First-principles data

r2SCAN predicts that Ga1 Rh4 Zn3 (No. 123) has an unscreened free-electron (Drude) plasma energy of 6.65 eV, a first (lowest) plasmon energy of 16.01 eV, an α$_s$ (opaque sample) of 39 %, a luminous transmittance of a 10 nm thick film of 29 %, a hyperbolic bandwidth of 0.00 eV and a mean imaginary part of the interband dielectric function from 800 to 2500 nm of 13.

r2SCAN gives Ag6ZnSb (P-1) an unscreened free-electron (Drude) plasma energy of 5.20 eV, a lowest principal unscreened plasma frequency of 4.40 eV, a −Re(ε)/Im(ε) at a wavelength of 633 nm of 0.60, an α$_s$ (opaque sample) of 31 %, a luminous transmittance of a 10 nm thick film of 22 % and a hyperbolic bandwidth of 0.00 eV.

r2SCAN gives Cu1 Pd1 Sn2 Sr1 (No. 119) an unscreened free-electron (Drude) plasma energy of 5.51 eV, a lowest principal unscreened plasma frequency of 5.24 eV, a first (lowest) plasmon energy of 12.27 eV, a −Re(ε)/Im(ε) at a wavelength of 633 nm of 0.32, an α$_s$ (opaque sample) of 41 % and a luminous transmittance of a 10 nm thick film of 44 %.

r2SCAN predicts that Al5 Ga7 (No. 12) has an unscreened free-electron (Drude) plasma energy of 10.45 eV, a lowest principal unscreened plasma frequency of 10.12 eV, a first (lowest) plasmon energy of 14.46 eV, a −Re(ε)/Im(ε) at a wavelength of 633 nm of 4.5, an α$_s$ (opaque sample) of 5 % and a luminous transmittance of a 10 nm thick film of 8 %.

r2SCAN gives Fe1 Rh2 (No. 164) an unscreened free-electron (Drude) plasma energy of 5.75 eV, a lowest principal unscreened plasma frequency of 3.10 eV, a first (lowest) plasmon energy of 9.33 eV, a −Re(ε)/Im(ε) at a wavelength of 633 nm of 0.56, an α$_s$ (opaque sample) of 24 % and a luminous transmittance of a 10 nm thick film of 13 %.

r2SCAN gives Co1 W1 (No. 194) an unscreened free-electron (Drude) plasma energy of 2.16 eV, a lowest principal unscreened plasma frequency of 1.99 eV, a first (lowest) plasmon energy of 10.61 eV, an α$_s$ (opaque sample) of 38 %, a luminous transmittance of a 10 nm thick film of 14 % and a hyperbolic bandwidth of 0.00 eV.

r2SCAN predicts that Pd6PtIn2 (Fmmm) has an unscreened free-electron (Drude) plasma energy of 5.74 eV, a lowest principal unscreened plasma frequency of 5.41 eV, a −Re(ε)/Im(ε) at a wavelength of 633 nm of 0.57, an α$_s$ (opaque sample) of 34 %, a luminous transmittance of a 10 nm thick film of 29 % and a hyperbolic bandwidth of 0.00 eV.

r2SCAN gives Ga4 Rh1 Ru2 Y1 (No. 166) an unscreened free-electron (Drude) plasma energy of 3.91 eV, a lowest principal unscreened plasma frequency of 1.70 eV, a first (lowest) plasmon energy of 17.81 eV, an α$_s$ (opaque sample) of 44 %, a luminous transmittance of a 10 nm thick film of 24 % and a hyperbolic bandwidth of 0.07 eV.

r2SCAN predicts that In1 Mg4 Zn2 (No. 166) has an unscreened free-electron (Drude) plasma energy of 6.67 eV, a first (lowest) plasmon energy of 11.26 eV, a −Re(ε)/Im(ε) at a wavelength of 633 nm of 1.2, an α$_s$ (opaque sample) of 19 %, a luminous transmittance of a 10 nm thick film of 17 % and a hyperbolic bandwidth of 0.00 eV.

r2SCAN gives Ag3Au4In (I4/mmm) an unscreened free-electron (Drude) plasma energy of 7.53 eV, a lowest principal unscreened plasma frequency of 6.47 eV, a −Re(ε)/Im(ε) at a wavelength of 633 nm of 2.4, an α$_s$ (opaque sample) of 17 %, a luminous transmittance of a 10 nm thick film of 42 % and a hyperbolic bandwidth of 0.00 eV.

r2SCAN predicts that In4 Sr1 Zn1 (No. 63) has an unscreened free-electron (Drude) plasma energy of 5.05 eV, a lowest principal unscreened plasma frequency of 4.60 eV, a first (lowest) plasmon energy of 11.02 eV, a −Re(ε)/Im(ε) at a wavelength of 633 nm of 0.83, an α$_s$ (opaque sample) of 24 % and a luminous transmittance of a 10 nm thick film of 17 %.

r2SCAN gives Nb4AuSnB2 (P-6m2) an unscreened free-electron (Drude) plasma energy of 3.29 eV, a lowest principal unscreened plasma frequency of 2.19 eV, a first (lowest) plasmon energy of 18.21 eV, an α$_s$ (opaque sample) of 44 %, a luminous transmittance of a 10 nm thick film of 24 % and a hyperbolic bandwidth of 0.00 eV.

r2SCAN gives Ge1 Pd8 Te2 (No. 12) an unscreened free-electron (Drude) plasma energy of 3.55 eV, a lowest principal unscreened plasma frequency of 2.75 eV, a first (lowest) plasmon energy of 12.98 eV, a −Re(ε)/Im(ε) at a wavelength of 633 nm of 0.17, an α$_s$ (opaque sample) of 43 % and a luminous transmittance of a 10 nm thick film of 28 %.

r2SCAN+rVV10 gives Bi4 Cu1 Ni2 (No. 63) an unscreened free-electron (Drude) plasma energy of 3.67 eV, a lowest principal unscreened plasma frequency of 2.87 eV, a first (lowest) plasmon energy of 15.02 eV, an α$_s$ (opaque sample) of 44 %, a luminous transmittance of a 10 nm thick film of 23 % and a hyperbolic bandwidth of 0.00 eV.

r2SCAN predicts that In1 Sc2 Zr5 (No. 38) has an unscreened free-electron (Drude) plasma energy of 2.01 eV, a first (lowest) plasmon energy of 14.91 eV, a −Re(ε)/Im(ε) at a wavelength of 633 nm of 0.16, an α$_s$ (opaque sample) of 39 %, a luminous transmittance of a 10 nm thick film of 23 % and a hyperbolic bandwidth of 0.00 eV.

r2SCAN gives Ag1 Mn1 Zr2 (No. 123) an unscreened free-electron (Drude) plasma energy of 4.95 eV, a first (lowest) plasmon energy of 13.77 eV, a −Re(ε)/Im(ε) at a wavelength of 633 nm of 0.33, an α$_s$ (opaque sample) of 40 %, a luminous transmittance of a 10 nm thick film of 26 % and a hyperbolic bandwidth of 0.00 eV.